[r2SCAN+rVV10 shifted to the HSE06 gap] Cs4PtAs2 in R-3m: real part of the complex refractive index at 589 nm = 1.70
[r2SCAN+rVV10] Ba5Bi3 in P63/mcm: average volume per atom = 44.1 Å3/atom
[HSE06+SOC] SrUO4 in R-3m, positive charge carriers (holes): peak τ-scaled power factor σS²/τ at 300 K = 27 ×10¹⁰ W/(m K² s), peak τ-scaled power factor σS²/τ at 600 K = 38 ×10¹⁰ W/(m K² s), peak τ-scaled power factor σS²/τ at 900 K = 43 ×10¹⁰ W/(m K² s)
[r2SCAN+rVV10] Sr2GeSe2S2 in Ama2: rms vibrational amplitude of Se in the a direction at 298 K = 0.101 Å, root mean square displacement (RMSD) of Se along the crystallographic b axis at 298 K = 0.125 Å, 298 K rms displacement ⟨u_c²⟩^(1/2) of selenium atoms = 0.108 Å, rms vibrational amplitude of S in the a direction at 298 K = 0.108 Å, root mean square displacement (RMSD) of S along the crystallographic b axis at 298 K = 0.105 Å, 298 K rms displacement ⟨u_c²⟩^(1/2) of sulfur atoms = 0.104 Å
[r2SCAN+rVV10 with HSE06 band edges] ceria(110) on a Bi2In4S9(001) substrate (remark: this method missed its lab check): CBO (CeO2 − Bi2In4S9) = -0.39 eV
[r2SCAN+U] Sm2Co(SO4)2(TeO3)2 in P-1, T = 300 K: κL along a = 2.9 W/mK, phonon thermal conductivity along b = 2.0 W/mK, c-axis lattice thermal conductivity = 1.9 W/mK
[r²SCAN] BaAuScS3 in P21/m: electric field gradient Vzz at Au = 21.1 ×10²¹ V/m², asymmetry parameter of the electric field gradient at Au = 0.21
[r²SCAN] MgIr2Ge in P4/mmm: electric field gradient Vzz at Ir = 14.1 ×10²¹ V/m², asymmetry parameter of the electric field gradient at Ir = 0.71